DFT results

r2SCAN run on triclinic KAlAs2O7 (space group P-1, triclinic) finished: electronic dielectric constant = 2.78, ionic dielectric constant = 7.09, index of refraction = 1.67, Δn = 0.054, electronic zero-frequency reflectivity R(0) = 0.062, optical polarizability = 13.1 Å³ per formula unit
HSE06 run on monoclinic Li2Cu2TeO6 (space group C2/m, monoclinic) finished: electronic dielectric constant = 3.60, index of refraction = 1.90, Δn = 0.378, electronic zero-frequency reflectivity R(0) = 0.096, optical polarizability = 13.1 Å³ per formula unit
r²SCAN and r²SCAN+rVV10 run on hexagonal InS (space group P-6m2, hexagonal) finished: electronic dielectric constant = 6.25, ionic dielectric constant = 2.53, index of refraction = 2.50, Δn = 0.126, electronic zero-frequency reflectivity R(0) = 0.184, optical polarizability = 8.00 Å³ per formula unit
r²SCAN and HSE06 run on tetragonal CaLa2Cu2O6 (space group I4/mmm, tetragonal) finished: electronic dielectric constant = 4.83, ionic dielectric constant = 32.8, index of refraction = 2.20, Δn = 0.130, electronic zero-frequency reflectivity R(0) = 0.140, optical polarizability = 18.8 Å³ per formula unit
HSE06 run on trigonal Sr3Te2Se (space group P-3m1, trigonal) finished: electronic dielectric constant = 5.13, index of refraction = 2.27, Δn = 0.005, electronic zero-frequency reflectivity R(0) = 0.150, optical polarizability = 28.8 Å³ per formula unit
HSE06 run on Y3GaS6 (space group Cmc21) finished: electronic dielectric constant = 5.65, index of refraction = 2.38, Δn = 0.059, electronic zero-frequency reflectivity R(0) = 0.166, optical polarizability = 33.3 Å³ per formula unit
r²SCAN+U and HSE06 run on cubic Rb2MnF6 finished: electronic dielectric constant = 2.12, ionic dielectric constant = 2.78, index of refraction = 1.46, Δn = 0.000, electronic zero-frequency reflectivity R(0) = 0.034, optical polarizability = 9.85 Å³ per formula unit [measured: Rb2MnF6 (hexagonal, K2MnF6 type, P63mc): refractive index = 1.5 (approximate, mean of weakly birefringent crystal)]
HSE06 run on monoclinic Nd2SiO5 (space group P21/c, monoclinic) finished: electronic dielectric constant = 3.43, index of refraction = 1.85, Δn = 0.050, electronic zero-frequency reflectivity R(0) = 0.089, optical polarizability = 11.8 Å³ per formula unit